{"compound": "Li2HOCl", "space_group": "P4mm, tetragonal", "system": "2D form, N = 2 layers", "method": "LDA", "remark": "doubtful", "VBM depth below vacuum [eV]": 8.70}
{"compound": "Ag2CdSiTe4", "space_group": "I-42m", "system": "(100) surface, 6.3 Å film", "method": "HSE06", "VBM depth below vacuum [eV]": 5.62}
{"compound": "laurionite-type BaHOCl", "system": "(010)-oriented surface, slab thickness = 11.9 Å", "method": "TASK", "VBM depth below vacuum [eV]": 5.68}
{"compound": "LaBS3", "space_group": "P21/m, monoclinic", "system": "(100)-oriented surface, slab thickness = 5.0 Å", "method": "r2SCAN", "VBM depth below vacuum [eV]": 5.85}